Computed values

formula & case & method & remark & O 1s core-electron binding energy (CEBE) from the adsorbate-free substrate's vacuum level on a scale anchored to one measured line [eV] & O 1s BE shift from the substrate signal [eV] & initial-state contribution to the O 1s core-level shift relative to the substrate peak [eV] & final-state relaxation term in BE(O 1s) − BE(substrate O 1s) [eV] \\
\hline
a-SiO$_{2}$ functionalized with OH at 4.1 groups/nm² & surface O atom (bonded to Si, and to Hf of the adsorbate; 0.5 Å below the adsorbate-free surface's top heavy atom; one of 2 alike) beside the adsorbed product of the step O-H* + O-HfCl3* → (O)2HfCl2* + HCl (earlier: HfCl4 binds at O-H and loses Cl as HCl), coverage = 0.69/nm2 & r2SCAN ΔSCF on r2SCAN+rVV10 geometries & its lab check passed, but had no case like this; one small patch, and a learned potential made the glass; the surface is metastable, as it has a lower form; the product may have lower forms & 537.59 & -0.62 & -0.16 & -0.46 \\
($\bar{1}$11)-oriented monoclinic HfO$_{2}$ after surface hydroxylation (2.3 × 10¹⁴ terminal and 2.3 × 10¹⁴ bridging OH groups/cm²) & surface O atom (bonded to 3 Hf, and to Hf of the adsorbate; 1.3 Å below the adsorbate-free surface's top heavy atom) beside the adsorbed product of the step O-Hf(NEtMe)3* → O-HfH(NEtMe)2* + MeN=CHMe (earlier: Hf(NEtMe)4 binds at O-H and loses NEtMe as HNEtMe), coverage = 0.76/nm2 & r2SCAN ΔSCF on r2SCAN+rVV10 geometries & its lab check passed, but had no case like this; the product may have lower forms & 535.20 & -0.01 & -0.01 & 0.00 \\
clean (0001) face of Al$_{2}$O$_{3}$ in the alpha phase & O atom (bonded to C, and to Al of the surface) of intact adsorbed CF3COOH, coverage = 0.73/nm2 & r2SCAN ΔSCF on r2SCAN+rVV10 geometries & its lab check passed, but had no case like this; at best metastable, as a reacted form is lower; a bond of the surface opens & 536.56 & 1.22 & 0.50 & 0.72 \\